Calculated properties

r2SCAN+rVV10 predicts that SbNS2Cl6 [Immm] has a magnetization M of 0.00 μ_B/atom.
r2SCAN meta-GGA gives LaSiP3 [P2_1] a magnetization M of 0.00 μ_B/atom.
r2SCAN meta-GGA predicts that Ni3Fe3MgP4 [P-6m2] has a magnetization M of 0.00 μ_B/atom.
r2SCAN+U gives Fe4AcBa3O12 [Im-3m] a magnetization M of 0.85 μ_B/atom.
r2SCAN+U predicts that Ca2CrOsO6 [R-3] has a magnetization M of 0.00 μ_B/atom.
r2SCAN meta-GGA predicts that Cr2LiO4 [Pmc2_1] has a magnetization M of 0.71 μ_B/atom.
HSEsol gives BaSr4O5 [R-3m] a magnetization M of 0.00 μ_B/atom.
r2SCAN meta-GGA predicts that WAg4O4 [F-43m] has a magnetization M of 0.00 μ_B/atom.
r2SCAN meta-GGA gives WNiBa2O6 [R-3m] a magnetization M of 0.20 μ_B/atom.
HSE06 hybrid DFT predicts that CuAcSrSe3 [Cmcm] has a magnetization M of 0.00 μ_B/atom.
r2SCAN meta-GGA predicts that CoLiSi2 [Fm-3m] has a magnetization M of 0.00 μ_B/atom.
r2SCAN meta-GGA gives Mn3Cs2Se4 [Ibam] a magnetization M of 0.00 μ_B/atom.
r2SCAN meta-GGA predicts that Sn3Mg3Lu2 [P4/mmm] has a magnetization M of 0.00 μ_B/atom.
r2SCAN+U gives FeCuF6 [P2/c] a magnetization M of 0.00 μ_B/atom.
r2SCAN+rVV10 gives MnBi4Te4 [R-3m] a magnetization M of 0.00 μ_B/atom.
r2SCAN+U predicts that Mn3ZnO4 [P-43m] has a magnetization M of 0.00 μ_B/atom.
Experiment gives RbFeF3 (phase not stated) a saturation moment per atom of 0.103 μB (1.46 K, weak spontaneous moment). r2SCAN+U predicts that RbFeF3 [P4/mmm] has a magnetization M of 0.00 μ_B/atom.
r2SCAN+rVV10 gives Cs2TlBiBr6 [I4/m] a magnetization M of 0.00 μ_B/atom.
r2SCAN meta-GGA predicts that Fe4IrPtSi2 [P-4m2] has a magnetization M of 1.37 μ_B/atom.
DFT (PBE) gives Ca2CrSnO6 [P21/c] a magnetization M of 0.20 μ_B/atom.
r2SCAN meta-GGA gives W2YLiO8 [P2/c] a magnetization M of 0.00 μ_B/atom.
r2SCAN meta-GGA predicts that KAsS2 [Cc] has a magnetization M of 0.00 μ_B/atom.
r2SCAN+U predicts that Pd2FeNaO6 [P2_1/m] has a magnetization M of 0.00 μ_B/atom.
r2SCAN meta-GGA gives K2Au4S3 [Pmmn] a magnetization M of 0.00 μ_B/atom.
DFT (PBE) predicts that SrRu6AlAs3 [P-6m2] has a magnetization M of 0.00 μ_B/atom.
DFT (PBE) predicts that MgBeSc2O5 [P2/m] has a magnetization M of 0.00 μ_B/atom.
DFT (PBE) predicts that rucklidgeite (Bi2PbTe4) has a magnetization M of 0.00 μ_B/atom.
r2SCAN+rVV10 predicts that AcCl3 [P63/m] has a magnetization M of 0.00 μ_B/atom.
DFT (PBE) predicts that YHSe [P6_3/mmc] has a magnetization M of 0.00 μ_B/atom.
HSE06 hybrid DFT predicts that WPbBa2O6 [R-3] has a magnetization M of 0.00 μ_B/atom.
r2SCAN+rVV10 predicts that PtCs2 [P6_3/mmc] has a magnetization M of 0.00 μ_B/atom.
r2SCAN meta-GGA gives PdKO3 [R-3] (remark: the magnetic order is undecided) a magnetization M of 0.20 μ_B/atom.